At the PBEsol on r2SCAN+rVV10 geometries level, a free-standing (001) film of 6 cation layers cut from brookite (Pbca) TiO2 (indexed on a 9.2 × 5.4 × 5.1 Å cell, with 7 H2O taken up on each face per 50 Å² cell) (remark: the same calculation in r2SCAN+rVV10 missed its lab check) shows a surface energy (mean of both faces, relative to the crystal and free H2O at 0 K) of -1.0 J/m² and an energy change from the bare film (per H2O taken up, negative if favorable) of -0.904 eV.

According to LDA on r2SCAN+rVV10 geometries, a free-standing (010) slab of monoclinic (P21/c) HfO2 with 2 cation layers (pristine surface) (remark: not checked against measurements; it may have no barrier to the lower form; only metastable) has a surface energy (mean of both faces) of 2.4 J/m², an energy relative to the bulk monoclinic (P21/c) phase of 1997.8 meV per cation and a magnitude of the difference between its faces' vacuum levels of 0.01 eV.

According to r2SCAN on r2SCAN+rVV10 geometries, a free-standing (111) film of 5 cation layers cut from monoclinic (P21/c) Hf0.5Zr0.5O2 (Hf and Zr in alternate planes, with 4 × (O added as a peroxide) on each face per 49 Å² cell) (remark: not checked against measurements) has a surface energy (mean of both faces, relative to the crystal and free O2 at 0 K) of 2.1 J/m², an energy relative to the bulk monoclinic (P21/c) phase and free O2 at 0 K of 642.6 meV per cation, an energy change from the bare film (per O added as a peroxide, taking up O2, negative if favorable) of 0.528 eV and a magnitude of the difference between its faces' vacuum levels of 0.15 eV.

According to LDA on r2SCAN+rVV10 geometries, a free-standing (01-11) film of 6 cation layers cut from hexagonal (P-3m1) La2O3 (indexing cell 3.9 × 3.9 × 6.1 Å, biaxial strain: -2%, adsorbates: none) (remark: not checked against measurements) has a surface energy (mean of both faces, relative to the equally strained crystal) of 0.8 J/m², an energy relative to the bulk hexagonal (P-3m1) phase without strain of 219.8 meV per cation, an energy of the equally strained crystal that it was cut from relative to the bulk hexagonal (P-3m1) phase without strain of -5.9 meV per cation and a magnitude of the difference between its faces' vacuum levels of 0.00 eV.

According to PBEsol on r2SCAN+rVV10 geometries, a free-standing ZrO2 slab (parent phase: polar orthorhombic Pca21, orientation: (101), cation layers: 6) (polar along c, each face carrying 3 H2O per 37 Å² cell, with 1 H⁺ fewer on the positive face and 1 more on the negative face) (remark: not checked against measurements) has a surface energy (mean of both faces, relative to the crystal and free H2O at 0 K) of -0.2 J/m², an energy relative to the bulk monoclinic (P21/c) phase and free H2O at 0 K of -14.6 meV per cation, an energy of the crystal that it was cut from relative to the bulk monoclinic (P21/c) phase of 52.3 meV per cation and an energy change from the bare film (per cell, taking up H2O, negative if favorable) of -8.672 eV.

According to r2SCAN+rVV10//rev-vdW-DF2, a (211) slab of tetragonal Al3Ta (I4/mmm) (outer planes as cut: Al/Al/Ta/Al at depths of 0.0/0.4/0.8/1.3 Å, axes: 3.8 × 3.8 × 8.6 Å) (remark: not checked against measurements) has a surface energy (at mid-range chemical potentials) of 2.5 J/m².

At the r2SCAN on r2SCAN+rVV10 geometries level, a free-standing (11-20) film of 10 cation layers cut from α (corundum, R-3c) Al2O3 (indexed on a 4.8 × 4.8 × 13.0 Å cell, bare) (remark: not checked against measurements) shows a surface energy (mean of both faces) of 2.3 J/m², an energy relative to the bulk α (corundum, R-3c) phase of 254.0 meV per cation and a magnitude of the difference between its faces' vacuum levels of 0.00 eV.

According to HSE06 on r2SCAN+rVV10 geometries, a free-standing α-PbO2-type (Pbcn) GeO2(001) slab with 3 cation layers (4.3 x 5.3 x 4.8 Å reference cell for hkl, uncovered surfaces) (remark: not checked against measurements; it may have no barrier to the lower form; only metastable) has a surface energy (mean of both faces) of 1.4 J/m², an energy relative to the bulk rutile (P42/mnm) phase of 773.8 meV per cation and a magnitude of the difference between its faces' vacuum levels of 0.00 eV.

According to r2SCAN on r2SCAN+rVV10 geometries, an unsupported slab model of β-Ga2O3(-201) built from 6 cation layers of the C2/m crystal (12.2 × 3.0 × 5.8 Å cell setting, 2×1 lateral supercell, uptake of 1 H2O per 45 Å² of each surface) (remark: the same calculation in r2SCAN+rVV10 missed its lab check) has a surface energy (mean of both faces, relative to the crystal and free H2O at 0 K) of 0.5 J/m² and an energy change from the bare film (per H2O taken up, negative if favorable) of -1.557 eV.

At the PBEsol on r2SCAN+rVV10 geometries level, a free-standing rock-salt (Fm-3m) GaN(100) slab with 8 cation layers (pristine surface) (remark: not checked against measurements) shows a surface energy (mean of both faces) of 1.0 J/m², an energy relative to the bulk wurtzite (P63mc) phase of 1018.5 meV per cation, an energy of the crystal that it was cut from relative to the bulk wurtzite (P63mc) phase of 873.2 meV per cation and a magnitude of the difference between its faces' vacuum levels of 0.00 eV.

According to PBEsol, a (430) slab of cubic Cu (Fm-3m) (off-cut from (110), not reconstructed) (remark: not checked against measurements) has a surface energy of 2.0 J/m². Experiment gives Cu (fcc, Fm-3m) a mean surface energy of 1.75 J/m².

According to r2SCAN+rVV10 on rescaled PBEsol geometries, the (11 -1 1) facet of cubic Rh (Fm-3m) (off-cut from (100), not reconstructed) (remark: not checked against measurements) has a surface energy of 3.1 J/m².

At the PBEsol level, a (11-28) slab of hexagonal Ru (P63/mmc) (off-cut from (0001), not reconstructed) (remark: not checked against measurements) shows a surface energy of 3.6 J/m².